Computed values

baddeleyite-type hafnium dioxide, F_O–H_i complex, on the O site with 3 Hf neighbours at a mean 2.08 Å, net spin 1 μB at charge -1 and 0 μB at charge -2, in a metastable form at charge -2 by DD-r2SCAN (remark: one charge is never the lowest (negative U); the host also self-traps holes; such values missed their lab check) => photon energy of vertical emission on hole capture at charge -2, if radiative 5.41 eV